First-principles data

amorphous form of InGaZnO₄, O atom (bonded to 1 Ga and 2 Zn; to 1 Ga and 3 Zn without the defect; 3.80 Å from the defect) at interstitial H (charge -1; as a hydroxyl; nearest metals Zn at 2.2 Å, Ga at 2.4 Å, Ga at 2.6 Å, In at 2.7 Å and Ga at 3.1 Å) by DFT-r2SCAN (remark: not checked against measurements; a learned potential made the glass; the structure isn't a minimum in HSE06; metals trap two of the electrons, and in HSE06 such forms are almost never as stable as charge +1; includes a lasting rearrangement of the glass; without the cell's charged background, about 0.2 eV higher per unit of positive charge; with the core hole its sign may differ) => initial-state oxygen 1s core-electron binding energy minus its mean value in the film without defects -0.47 eV, initial-state contribution to the O 1s binding energy shift, referenced to the same atom with no defect present -0.65 eV